First-principles data

| crystal | symmetry | method | energy by which the lowest direct gap exceeds the band gap with the DD-r2SCANH functional [eV] |
|---|---|---|---|
| orthorhombic Na$_{2}$ClO$_{4}$F | Ima2 | DD-r²SCANH | 0.00 |
| HfTiN2Cl2 | Pmm2 | DD-r²SCANH with spin-orbit coupling | 0.00 |
| LiBe(CO3)F | R3 | DD-r²SCANH | 0.33 |
| CuScS2 | P3m1 | DD-r²SCANH with spin-orbit coupling | 0.70 |
| tetragonal Ca$_{3}$BaAs$_{2}$O | I4mm | DD-r²SCANH with spin-orbit coupling | 0.00 |
| tetragonal TlKF$_{4}$ | I4$_{1}$/a | DD-r²SCANH with spin-orbit coupling | 0.06 |
| rhombohedral AlLi$_{2}$NaF$_{6}$ | R3 | DD-r²SCANH | 0.03 |
| orthorhombic Li$_{2}$SiS$_{3}$ | Cmc2$_{1}$ | DD-r²SCANH | 0.23 |